DFT results

Compound, System, Functional, Remark, Result
aqueous cleavage of the Sn-O bond of Sn(OH)3-OSn(OH)2CH3 (a cluster model of a tin-oxo resist) by H2O2 (keeping its O-O bond), "3 additional explicit water molecules, 1 M etchant, pathway in which the metal first binds the incoming group", PBE0-D3(BJ)/SMD//B3LYP-D4, "this method missed its lab check; includes the metal's uptake of water; the metal may hold too few waters; forms with a further bridge, which can be much lower, were left out", "Gibbs energy of the reactant complex relative to the separated reactants (25 °C) -41.5 kJ/mol; Gibbs energy of the first transition state relative to the separated reactants (Sn-O forms, 25 °C) -7.3 kJ/mol; Gibbs energy of the second intermediate relative to the separated reactants (with the bond whole and a new group other than water on the metal, 25 °C) -35.4 kJ/mol; Gibbs energy of the third transition state relative to the separated reactants (Sn-O breaks, 25 °C) 2.0 kJ/mol; Gibbs energy of the product complex relative to the separated reactants (25 °C) -19.6 kJ/mol"
aqueous-phase Si–N bond cleavage by H2O in the silicon nitride model cluster SiF3-N(SiH3)2, "neat H₂O, associative path, 2 added explicit H₂O", r²SCAN-D4/SMD//B3LYP-D4, this method missed its lab check, "Gibbs energy of the reactant complex relative to the separated reactants (25 °C) 25.7 kJ/mol; Gibbs energy of the first transition state relative to the separated reactants (Si-O forms, 25 °C) 29.0 kJ/mol; Gibbs energy of the first intermediate relative to the separated reactants (adduct, 25 °C) 0.7 kJ/mol; Gibbs energy of the second transition state relative to the separated reactants (Si-O forms, 25 °C) 36.7 kJ/mol; Gibbs energy of the second intermediate relative to the separated reactants (adduct, 25 °C) 24.6 kJ/mol; Gibbs energy of the third transition state relative to the separated reactants (Si-O breaks and H transfer, 25 °C) 36.1 kJ/mol"
F⁻-induced Si–Si bond scission in the silicon model cluster Si(SiH3)F2–SiH3 in water, "associative pathway, 4 additional explicit waters, etchant concentration 1 mol/L", ωB97M-V/SMD//B3LYP-D4, this method missed its lab check, "Gibbs energy of the reactant complex relative to the separated reactants (25 °C) 20.2 kJ/mol; Gibbs energy of the first intermediate relative to the separated reactants (adduct, 25 °C) -14.6 kJ/mol; Gibbs energy of the second intermediate relative to the separated reactants (with the bond broken and a new group on the center, 25 °C) 39.7 kJ/mol; Gibbs energy of the third transition state relative to the separated reactants (Si-O forms and 2 H transfers, 25 °C) 46.9 kJ/mol; Gibbs energy of the product complex relative to the separated reactants (25 °C) -138.3 kJ/mol"
B-O bond-breaking reaction in wet etching of borosilicate glass (modeled as a B(OH)2-OSi(OH)3 cluster) by aqueous H3PO4, "no additional explicit waters, 1 M etchant, associative pathway", LC-ωPBE-D3(BJ)/SMD//B3LYP-D4, this method missed its lab check, "Gibbs energy of the reactant complex relative to the separated reactants (25 °C) 5.4 kJ/mol; Gibbs energy of the first transition state relative to the separated reactants (B-O forms and H transfer, 25 °C) 46.6 kJ/mol; Gibbs energy of the intermediate relative to the separated reactants (adduct, 25 °C) 45.0 kJ/mol; Gibbs energy of the second transition state relative to the separated reactants (B-O breaks, 25 °C) 50.0 kJ/mol; Gibbs energy of the product complex relative to the separated reactants (25 °C) 19.9 kJ/mol"
Si–O bond cleavage in SiH(CH3)2-OSiH3 (silylated oxide or low-k film cluster model) by OH⁻ in aqueous solution, "associative pathway, 3 additional explicit waters, etchant concentration 1 mol/L", r²SCAN-D4/SMD//B3LYP-D4, this method missed its lab check, "Gibbs energy of the reactant complex relative to the separated reactants (25 °C) 36.1 kJ/mol; Gibbs energy of the first transition state relative to the separated reactants (Si-O forms, 25 °C) 53.7 kJ/mol; Gibbs energy of the intermediate relative to the separated reactants (adduct, 25 °C) 44.4 kJ/mol; Gibbs energy of the second transition state relative to the separated reactants (Si-O breaks, 25 °C) 51.8 kJ/mol; Gibbs energy of the product complex relative to the separated reactants (25 °C) -3.3 kJ/mol"
O-O-bond-conserving cleavage of the Si-N bond of Si(OH)2F-NHSiH3 by anionic HO2⁻ in water (cluster model of silicon nitride), "associative pathway, 3 additional explicit waters, etchant concentration 1 mol/L", ωB97M-V/SMD//B3LYP-D4, this method missed its lab check, "Gibbs energy of the reactant complex relative to the separated reactants (25 °C) -20.8 kJ/mol; Gibbs energy of the first transition state relative to the separated reactants (Si-O forms, 25 °C) 5.6 kJ/mol; Gibbs energy of the first intermediate relative to the separated reactants (adduct, 25 °C) -20.8 kJ/mol; Gibbs energy of the second intermediate relative to the separated reactants (adduct, 25 °C) 9.8 kJ/mol; Gibbs energy of the third transition state relative to the separated reactants (Si-N breaks, 25 °C) 17.0 kJ/mol; Gibbs energy of the product complex relative to the separated reactants (25 °C) -42.7 kJ/mol"
"Si-H bond of Si(SiH3)(OH)2-H, a model cluster for silicon, oxidized by aqueous peroxyacetic acid in the presence of HF", "3 additional explicit water molecules, 1 M preassociated etchant, stepwise oxidation", PBE0-D3(BJ)/SMD//B3LYP-D4, this method missed its lab check, "Gibbs energy of the reactant complex relative to the separated reactants (25 °C) 7.7 kJ/mol; Gibbs energy of the first transition state relative to the separated reactants (Si-O forms and 3 H transfers, 25 °C) 56.1 kJ/mol; Gibbs energy of the intermediate relative to the separated reactants (adduct, 25 °C) 44.9 kJ/mol; Gibbs energy of the second transition state relative to the separated reactants (H-O forms, Si-H breaks, O-O breaks and 4 H transfers, 25 °C) 81.3 kJ/mol; Gibbs energy of the product complex relative to the separated reactants (25 °C) -459.3 kJ/mol"
breaking of the Si-O bond by H2O attack on Si(CH3)3-OH (a molecular model of low-k organosilicate) in aqueous media, "neat H₂O, direct path not via an adduct, 3 added explicit H₂O", LC-ωPBE-D3(BJ)/SMD//B3LYP-D4, this method missed its lab check, "Gibbs energy of the reactant complex relative to the separated reactants (25 °C) 16.6 kJ/mol; Gibbs energy of the transition state relative to the separated reactants (Si-O forms, Si-O breaks and 4 H transfers, 25 °C) 156.1 kJ/mol; Gibbs energy of the product complex relative to the separated reactants (25 °C) 15.0 kJ/mol"
"the aqueous cleavage of the Si-Si bond of Si(OH)-Si at a corner of a ten-atom cage cut from silicon and capped with H, as on a (111) face (a cluster model of silicon) by water (helped by NH3)", "3 further explicit waters, etchant at 1 mol/L, direct path with no adduct", ωB97M-V/C-PCM//B3LYP-D4, this method missed its lab check, "Gibbs energy of the reactant complex relative to the separated reactants (25 °C) 20.7 kJ/mol; Gibbs energy of the first transition state relative to the separated reactants (Si-O forms, Si-Si breaks and H transfer, 25 °C) 59.4 kJ/mol; Gibbs energy of the intermediate relative to the separated reactants (with the bond broken and a new group on the center, 25 °C) 42.5 kJ/mol; Gibbs energy of the second transition state relative to the separated reactants (H transfer, 25 °C) 54.0 kJ/mol; Gibbs energy of the product complex relative to the separated reactants (25 °C) -46.9 kJ/mol"
W-O bond breaking by HF(aq) in WO3 modeled as a WO2(OH)-OWO2OH cluster, "4 additional explicit water molecules, 1 M etchant, pathway in which the metal first binds the incoming group", PBE0-D3(BJ)/SMD//B3LYP-D4, "this method missed its lab check; includes the metal's uptake of water; the metal may hold too few waters; forms with a further bridge, which can be much lower, were left out", "Gibbs energy of the reactant complex relative to the separated reactants (25 °C) -19.8 kJ/mol; Gibbs energy of the first transition state relative to the separated reactants (W-F forms and 2 H transfers, 25 °C) -1.9 kJ/mol; Gibbs energy of the intermediate relative to the separated reactants (with the bond whole and a new group other than water on the metal, 25 °C) -48.2 kJ/mol; Gibbs energy of the second transition state relative to the separated reactants (W-O breaks, 25 °C) 2.3 kJ/mol; Gibbs energy of the product complex relative to the separated reactants (25 °C) -22.1 kJ/mol"
"the aqueous oxidation of the Ge-Si bond of Ge(OH)2-Si on an edge of a ten-atom cage cut from silicon and capped with H, as on a (100) face, with Si elsewhere (a cluster model of SiGe) by HO2⁻", "3 further explicit waters, etchant at 1 mol/L, multistep oxidation", ωB97M-V/SMD//B3LYP-D4, this method missed its lab check, "Gibbs energy of the reactant complex relative to the separated reactants (25 °C) 1.5 kJ/mol; Gibbs energy of the first transition state relative to the separated reactants (Si-O forms, 25 °C) 24.5 kJ/mol; Gibbs energy of the intermediate relative to the separated reactants (with the bond whole, 25 °C) -12.7 kJ/mol; Gibbs energy of the second transition state relative to the separated reactants (Ge-O forms, Ge-Si breaks and O-O breaks, 25 °C) 19.6 kJ/mol; Gibbs energy of the product complex relative to the separated reactants (25 °C) -426.2 kJ/mol"
NH3-assisted oxidation of Si(OSiH3)2(SiH3)-H at its Si-H bond by H2O2 in aqueous solution (Si native oxide cluster model), "3 additional explicit water molecules, 1 M preassociated etchant, stepwise oxidation", ωB97M-V/SMD//B3LYP-D4, this method missed its lab check, "Gibbs energy of the reactant complex relative to the separated reactants (25 °C) 33.1 kJ/mol; Gibbs energy of the first transition state relative to the separated reactants (Si-O forms and H transfer, 25 °C) 39.1 kJ/mol; Gibbs energy of the intermediate relative to the separated reactants (adduct, 25 °C) 22.2 kJ/mol; Gibbs energy of the product complex relative to the separated reactants (25 °C) -434.5 kJ/mol"